Computed values

1. hP12-WB₂ in P6₃/mmc, #194, Ga atom occupying a B lattice site (site 2 of 3), substituted fraction x = 1/32: DFT-HSE06 average DOS within approximately ±0.4 eV of the Fermi level 0.223 states/eV per atom
2. Zr₂FeIn in P4/mmm, #123, (110) facet, slab thickness = 6.7 Å: PBEsol+SOC (remark: doubtful) net magnetic moment μ 0.05 μB per atom
3. InGaSn₂ in P4/mmm, #123, Cd atom occupying a Ga lattice site, substituted fraction x = 1/8: DFT-r2SCAN (remark: doubtful: the cells may differ in a second way, such as a distortion that only some of them made, so their differences needn't come from the stated change) average DOS within approximately ±0.4 eV of the Fermi level 0.449 states/eV per atom
4. hexagonal WSi₂ in P6₂22, #180, Gd atom occupying a W lattice site, substituted fraction x = 1/9: DFT-HSE06 computed highest occupied to lowest unoccupied eigenvalue gap 0.000 eV
5. HfZrGa₂ in I-4m2, #119, (001) facet, slab thickness = 10.1 Å: optB88-vdW (remark: doubtful: it includes the strain energy of another functional's geometry) specific surface energy 1.66 J/m2
6. Y4PdAg2Ga in R-3m: HSEsol average DOS within approximately ±0.4 eV of the Fermi level 0.508 states/eV per atom
7. K₃NbO₂S₂ in Fmm2, #42, (110) facet, slab thickness = 13.7 Å: DFT-HSE06 specific surface energy 0.25 J/m2
8. Ti5Se4 in I4/m, (101) surface, 12.9 Å film: DFT-PBEsol average DOS within approximately ±0.2 eV of the Fermi level 0.916 states/eV per atom
9. Zr₂Sn in I4/mcm, #140, neutral B interstitial defect, 24-atom host supercell, Zr-rich regime: DFT-r2SCAN E_form 1.01 eV
10. YZnSn2 in P4/nmm: HSEsol average DOS within approximately ±0.2 eV of the Fermi level 0.339 states/eV per atom
11. rhombohedral SmOF: DFT-r2SCAN (remark: doubtful: the cells may be in different spin or electronic states, so their differences needn't come from the stated change) average DOS within approximately ±0.2 eV of the Fermi level 1.496 states/eV per atom
12. Mg6Si2N in Fm-3m, Cd substituting for Mg, 1 in 48: DFT-r2SCAN cell parameter a 8.468 angstrom, average distance from the dopant site to its nearest neighbor 2.366 angstrom, ΔV/V (per-atom volumes) 0.231 %
13. Sm₂O₂S in P-3m1, #164: DFT-PBEsol net magnetic moment μ 2.00 μB per atom
14. ZrTa8Nb2, (001) film, about 7 Å thick (on the ordered crystal's own axes), with W for the outermost Ta: DFT-PBEsol workfunction 4.01 eV
15. A15 Nb3Si in Pm-3n: DFT-HSE06 average DOS within approximately ±0.4 eV of the Fermi level 0.890 states/eV per atom
16. Ge₃BiGaTe₆ in Cm, #8, neutral missing Ge atom (site 2 of 3), 33-site supercell: rVV10 average DOS within approximately ±0.4 eV of the Fermi level 0.418 states/eV per atom
17. Hf₃TiS₂Se₆ in C2/m, #12, neutral Se-on-S antisite defect, 36-site supercell: r²SCAN+rVV10 computed largest energy gap near the Fermi level 0.313 eV, computed highest occupied to lowest unoccupied eigenvalue gap 0.313 eV
18. Fe₄Rh₅Cu in P4/mmm, #123, (101) facet, slab thickness = 8.8 Å: DFT-r2SCAN mean nearest-neighbour distance 2.492 angstrom, vertical distance between the film's topmost and bottommost nuclei 7.978 angstrom, min. internuclear distance 2.415 angstrom
19. SbAs3 in Fdd2: revTPSS (remark: doubtful: it includes the strain energy of another functional's geometry) alloy formation energy referenced to the Imma phases of antimony and arsenic 4.359 meV/atom
20. Sc₂BiSbTe₆ in P1, #1, Br atom occupying a Te lattice site (site 4 of 6), substituted fraction x = 1/18: DFT (LDA) computed largest energy gap near the Fermi level 0.755 eV, computed highest occupied to lowest unoccupied eigenvalue gap 0.000 eV
21. La₃TiSb₅ in P6₃/mcm, #193, Mg atom occupying a Ti lattice site, substituted fraction x = 1/4: r²SCAN+rVV10 substitutional energy 0.93 eV
22. TiNb₄TaC₆ in P1, #1, neutral missing C atom (next to 4 Nb and 2 Ti), 36-site supercell: DFT-PBEsol average DOS within approximately ±0.4 eV of the Fermi level 0.336 states/eV per atom
23. SnTaVS₆ in Cm, #8, two-dimensional structure, thickness 1 layer: MS-B86bl (remark: doubtful: it includes the strain energy of another functional's geometry) enthalpy of formation -0.70 eV/atom
24. Ge2Si3C2 in Cm, neutral Ge vacancy (site 3 of 4), 42-atom cell, from the pure elements: rMS-RPBEl (remark: doubtful: it includes the strain energy of another functional's geometry) E_form 4.08 eV